Calculated properties

crystal; space group; system; functional; remark; result
(111) surface of TiN with a full oxygen overlayer where the next nitrogen layer would lie and hydrogen on every third oxygen atom; -; "surface O atom (bonded to 3 Ti, and to C of the adsorbate; 0.1 Å above the adsorbate-free surface's top heavy atom) beside reacted CF2 (turned into CHF2 (with H from the slab, on O)), surface coverage 1.08 nm⁻²"; r2SCAN+rVV10; "an idealized termination; other products may be lower"; "smallest bonded O–Ti distance 2.18 Å; distance from O to its farthest bonded Ti neighbor 2.19 Å; O(surface)-C(adsorbate) bond distance 1.36 Å"
OH-terminated amorphous Al₂O₃ (7.2 OH nm⁻²); -; "N atom (bonded to C and Mo; accepting an H bond from O; one of 2 alike) of intact adsorbed Mo(NtBu)2(NMe2)2, surface coverage 0.45 nm⁻²"; r2SCAN ΔSCF on r2SCAN+rVV10 geometries; "its lab check passed, but had no case like this; one small patch, and a learned potential made the glass; the surface is metastable, as it has a lower form; at best metastable, as a reacted form is lower; a bond of the surface opens"; BE(N 1s) relative to E_vac of the surface prior to adsorption (single-line experimental calibration) 402.84 eV
Mo; No. 229; randomly distributed substitutional Ti on Mo sites, defect-to-lattice-site ratio 25.0:100, frozen ions, orientationally averaged; LDA + Kubo-Greenwood on PBEsol geometries; -; "ρ0 20.1 μΩ cm; residual electrical resistivity normalized by defect concentration 0.80 μΩ cm per % of sites"
the gas-phase protolysis CuCl + HBr → CuBr + HCl; -; -; ωB97X-D3(BJ); -; "ΔrS(298 K, 1 bar) -0.7 J/(mol K); ΣZPE(products) − ΣZPE(reactants) 1.2 kJ/mol"
an O vacancy in amorphous In-Si oxide (In:Si = 5:1); -; 19 sampled sites that can trap electrons, Fermi level at the conduction band minimum; HSE06 (relaxed in HSE06); "a learned potential made the glass; not checked against measurements"; "fraction of sites for which q = +2 is the stable charge state 84 %; fraction of sites for which q = 0 is the stable charge state 16 %"
α-cristobalite SiO₂(101) surface with 4.9 single silanol groups per nm²; -; "O atom (in C2H6GaO3; bonded to O and Ga; accepting an H bond from O) of the adsorbed product of the step O-GaMe2* + O3 → O-GaMe(OOOMe)* (earlier: GaMe3 binds at O-H and loses Me as CH4), surface coverage 0.61 nm⁻²"; r2SCAN+rVV10; the product may have lower forms; "bond distance R(O–O) 1.44 Å; O-Ga bond distance 1.85 Å; acceptor···H separation in the H bond accepted from O–H 1.64 Å; height z (z = 0 at the top heavy atom of the adsorbate-free surface) 1.2 Å"
wurtzite AlN; -; pair made of a hafnium-on-aluminum substitution and a scandium-on-aluminum substitution (Hf_Al–Sc_Al), most favourable atomic arrangement for each defect charge; DD-r2SCAN; "its two charges lie on unlike sites or axes; not checked against measurements"; "acceptor ionization energy (-/0) 5.73 eV; pressure coefficient of ε(0/-1) − EV 3 meV/GPa; d[EC − ε(0/-1)]/dP 41 meV/GPa"
the gas-phase insertion PtCl2(CO)2 + GeH2 → Pt(GeH2Cl)Cl(CO)2; -; -; CCSD(T)//ωB97X-D3(BJ); the same calculation in ωB97M-V missed its lab check on transition metals' reaction enthalpies; reaction enthalpy ΔHr (298 K) -273.9 kJ/mol
HNMe2 adsorbed on bare Ni(100); -; coverage 1.04 per nm², intact; r2SCAN+rVV10; -; "q_ads (Bader, net) 0.08 e; adsorption-induced work function change -1.11 eV; size of the Hirshfeld-partitioned spin moment on the adsorbed species 0.05 Bohr magnetons"
amorphous In-Zn oxide (In:Zn = 5:1); -; Zn atom (bonded to 5 O at 1.99 to 2.15 Å), defect-free, quenched sample 3; HSE06 on r2SCAN geometries; "such values missed their lab check; a learned potential made the glass"; ⁶⁷Zn NQCC (C_Q) -11.5 MHz
unsupported (001) nanosheet comprising 4 cationic layers of antipolar Pbca-ZrO₂; -; hkl relative to a 10.1 Å × 5.3 Å × 5.1 Å cell, unpassivated; r2SCAN+rVV10; "not checked against measurements; it may have no barrier to the lower form; only metastable"; relative energy (vs. this slab's lowest-energy structure found) 106 meV per cation
gaseous Y(NH2)(NEtMe)2; -; name: amidobis(ethylmethylamido)yttrium; binary-encounter-Bethe (BEB) theory on Hartree-Fock orbitals with an ωB97M-V threshold; not checked against measurements; "Maxwellian EII rate coefficient at kT_e = 2 eV 1.2e-15 m³/s; Maxwellian EII rate coefficient at kT_e = 3 eV 7.3e-15 m³/s; Maxwellian EII rate coefficient at kT_e = 5 eV 4.1e-14 m³/s; Maxwellian EII rate coefficient at kT_e = 10 eV 2e-13 m³/s"
corundum-type Ga₂O₃; -; chlorine-on-oxygen substitution (Cl_O), q = +1, without phonon-carrier scattering, orientational average; PBEsol (partly with r2SCAN force constants) + T-matrix and Boltzmann transport; "the same calculation in r2SCAN missed its lab check on dopants that give free carriers; the defect's scattering is probably a little low"; n_defect for a 10% reduction in κL at room temperature 1.1e+20 per cm³
amorphous indium-zinc oxide (2:1 In:Zn); -; O atom (bonded to 2 In and 2 Zn at 2.02 to 2.19 Å), defect-free, melt-quenched sample 6; HSE06 on r2SCAN geometries; "such values missed their lab check; a learned potential made the glass"; ¹⁷O quadrupolar coupling constant C_Q -1.64 MHz
zinc-blende BN; -; platinum interstitial (Ptᵢ), lowest-energy structure on the migration pathway; r2SCAN; not checked against measurements; relaxation volume in charge state 0 24.5 Å^3
otherwise hydrogen-covered silicon (110) face; -; band of the Ge-H stretch of GeH bonded to Ge and two Si (one mode per cell) at the reacting site before the step CH3* + H* → CH4(g) (at two bonded surface atoms (Ge-CH3 and Ge-H)), computational cell 1.3 nm² in area; PBEsol; -; vibrational frequency in the harmonic approximation 1994 cm-1